## Y/Si co-doped ZrO2 (12.5/6.25 cat.%, antipolar o-phase, Pbca) with 3.12% of its O sites vacant for charge balance, zero external stress, random alloy modelled by one Zr26Y4Si2O62 SQS
HSE06 on r2SCAN+rVV10 geometries results
remark: not checked against measurements
calculated band gap (counting any defect levels): 5.3 eV

## sphalerite-structure AlN:Yb (33.3 at.% of cations), zero external stress, random alloy modelled by one Al32Yb16N48 SQS
PBEsol results
remark: the same calculation in HSE06 missed its lab check; 4f levels left out
calculated band gap (counting any defect levels): 2.7 eV